PBE+D3(BJ) run on InSb (P4/nmm), sheet, 3 layers finished: theoretical band gap Eg = 0.00 eV; vs experiment: bulk InSb (zincblende, F-43m): band gap = 0.18 eV (298 K)
PBEsol run on ordered Sn0.5Ge0.5STe, atomically thin sheet finished: density of states within about 0.4 eV of the Fermi energy = 0.318 states/eV per atom
PET-OMat-S (machine-learned potential) run on tetragonal Co1 Fe2 Pd1 (No. 123) finished: softest optical mode frequency at q = 0 (negative if unstable) = 111.2 cm^-1
HSE06@PBE run on rhombohedral S1 Sb2 Se1 Te1 (No. 160), atomically thin sheet, 2L (remark: doubtful) finished: conduction band minimum below the vacuum level = 5.39 eV
PBEsol run on hexagonal Cr1 Ge1 Nb1(10-10) surface (No. 189), 11.6 Å thick (remark: doubtful) finished: average distance from each atom to its closest neighbor = 2.495 Å, slab thickness d between the centres of the outermost atoms = 10.04 Å, minimum distance between any two atoms = 2.365 Å
PBE+D3(BJ) run on tetragonal C1 O2 Si2 (No. 119) finished: orientationally averaged electronic relative permittivity εr,∞ = 3.863, mean long-wavelength refractive index = 1.966, optical birefringence (extraordinary minus ordinary) = -0.244
PBEsol run on monoclinic Cu3 Ni2(001) surface (No. 12), 7.9 Å thick finished: surface formation energy = 2.71 J m-2
PBEsol run on orthorhombic Mo3 N2 Ti1 (No. 44) finished: softest optical mode frequency at q = 0 (negative if unstable) = 153.1 cm^-1